Simulation summary

Cs2NaIrH6 [P-3m1]
functional: r2SCAN
quadrupole coupling size (Na): 9.87 MHz
highest NQR line (Na): 4.94 MHz
field gradient Vzz (H): 1.14 ×10²¹ V/m²
field gradient's asymmetry (H): 0.10
quadrupole coupling size (H): 0.079 MHz
highest NQR line (H): 0.061 MHz

MgV(CO3)2 [R-3]
functional: r²SCAN+U
quadrupole coupling size (O): 7.66 MHz
highest NQR line (O): 2.07 MHz

HfTaMnFe [P4mm]
functional: r2SCAN
quadrupole coupling size (Ta): 267 MHz
highest NQR line (Ta): 57.2 MHz
field gradient Vzz (Mn): 1.20 ×10²¹ V/m²
field gradient's asymmetry (Mn): 0.00
quadrupole coupling size (Mn): 9.55 MHz
highest NQR line (Mn): 2.86 MHz

RhCuRb$_{2}$Br$_{6}$ [P$\bar{3}$m1, #164]
functional: r²SCAN+rVV10
quadrupole coupling size (Cu): 11.1 MHz
highest NQR line (Cu): 5.57 MHz
field gradient Vzz (Rh): 1.94 ×10²¹ V/m²
field gradient's asymmetry (Rh): 0.00
field gradient Vzz (Br): 34.8 ×10²¹ V/m²
field gradient's asymmetry (Br): 0.33

HfInTe$_{2}$ [R3m, #160]
functional: r²SCAN+rVV10
quadrupole coupling size (Hf): 784 MHz
highest NQR line (Hf): 168 MHz

TiInSe$_{2}$ [P$\bar{6}$m2, #187]
functional: r2SCAN
quadrupole coupling size (Ti): 19.8 MHz
highest NQR line (Ti): 4.25 MHz
field gradient Vzz (Se): 3.37 ×10²¹ V/m²
field gradient's asymmetry (Se): 0.00

GaZn$_{2}$AuBa [I4mm, #107]
functional: r2SCAN
quadrupole coupling size (Zn): 8.03 MHz
highest NQR line (Zn): 2.25 MHz
field gradient Vzz (Ga): 3.50 ×10²¹ V/m²
field gradient's asymmetry (Ga): 0.00
quadrupole coupling size (Ga): 14.5 MHz
highest NQR line (Ga): 7.23 MHz

MgBi$_{2}$O$_{6}$ [P4$_{2}$/mnm, #136]
functional: r2SCAN
quadrupole coupling size (Mg): 3.23 MHz
highest NQR line (Mg): 0.910 MHz